First-principles data

With r²SCAN, we obtain for RbPdPu2S4 (space group Cmcm, no. 63) a states at the Fermi level of 0.57 per eV per atom.
Calculations on SrCu6Zn6 (space group Immm) with r²SCAN yield a mean Bader charge (Sr) of 1.33 e, a mean Bader charge (Cu) of -0.26 e and a mean Bader charge (Zn) of 0.04 e.
With r2SCAN+rVV10, we obtain for Ba2Cu2ThTe5 (space group C2/m) a distance to the next valence band of 0.00 eV.
With r2SCAN+rVV10, we obtain for BaMgGeSe4 (space group P21/m) a distance to the next valence band of 0.41 eV.
Calculations on B2O3 (boron oxide) (space group C2/m, no. 12) with r2SCAN+rVV10 yield a calculated band gap of 5.35 eV. In the lab, B2O3 (amorphous) shows an optical gap of 7.2 eV (UV absorption edge).
Calculations on ThZn4 (space group I4/mmm, no. 139) with r²SCAN yield an elastic constant (C11) of 177 GPa, an elastic constant (C12) of 43.5 GPa, an elastic constant (C13) of 76.8 GPa, an elastic constant (C33) of 132 GPa, an elastic constant (C44) of 66.6 GPa and an elastic constant (C66) of 46.7 GPa.
Calculations on CaGaSn (space group P6_3/mmc, no. 194) with r²SCAN yield a states at the Fermi level per eV per atom of its element (Ca 3d) of 0.089, a states at the Fermi level per eV per atom of its element (Ga 4s) of 0.045, a states at the Fermi level per eV per atom of its element (Ga 4p) of 0.043, a states at the Fermi level per eV per atom of its element (Sn 5s) of 0.012 and a states at the Fermi level per eV per atom of its element (Sn 5p) of 0.072.
With r2SCAN+rVV10 shifted to the HSE06 gap, we obtain for CsGaSe2-mC64 an onset of direct absorption at 1 per μm of 3.13 eV, a calculated onset above band gap of 0.15 eV, an onset of direct absorption at 10 per μm of 3.62 eV, a direct absorption at 589 nm of 0.00 per μm and an efficiency of an ideal solar cell 0.5 μm thick by direct absorption of 3.1 %.
Calculations on Ba5Zr2N6 (space group P-1, no. 2) with r2SCAN shifted to the HSE06 gap yield a refractive index at 589 nm (at 48° from c) of 2.63, a refractive index at 589 nm (at 14° from b) of 2.66 and a refractive index at 589 nm (at 36° from a) of 2.74.
With r2SCAN+rVV10, we obtain for Cs3InO3 (space group C2/m, no. 12) a nearest neighbours (In–O) of 2.04 Å and a nearest neighbours (Cs–O) of 2.80 Å.
Calculations on Na2InSbCl6 (space group R3, no. 146) with r2SCAN+rVV10 yield an electron mass (in the ab plane) of 2.2 m_e and an electron mass (along c) of 2.1 m_e.
With r²SCAN, we obtain for Ba3Sb2O8 (space group R-3m, no. 166) an electron effective mass of 0.45 electron masses.
With r2SCAN+U, we obtain for Sr2Mn3(HPO4)2(PO4)2 (space group P2_1/c, no. 14) a mean Bader basin volume (Sr) of 17.2 Å³, a mean Bader basin volume (Mn) of 10.4 Å³, a mean Bader basin volume (H) of 1.1 Å³, a mean Bader basin volume (P) of 2.8 Å³ and a mean Bader basin volume (O) of 15.4 Å³.
With r²SCAN, we obtain for LaY5S6 (space group C2/m, no. 12) a shear modulus of 45.6 GPa, a Young's modulus of 118 GPa, a Poisson ratio of 0.30, a density of 4.92 g/cm³, a hydrostatic bulk modulus of 96.6 GPa and a universal anisotropy index of 2.8.
With r²SCAN, we obtain for RbNbF5 (space group C2/c, no. 15) a magnetisation of 0.090 T.
With r²SCAN, we obtain for Y2MgZn2 (space group Cmmm, no. 65) an electrons per atom (filled shells, Y 4d) of 2.5, a band centre from the Fermi level (filled shells, Y 4d) of -1.44 eV, an electrons per atom (filled shells, Zn 3d) of 9.9 and a band centre from the Fermi level (filled shells, Zn 3d) of -7.25 eV.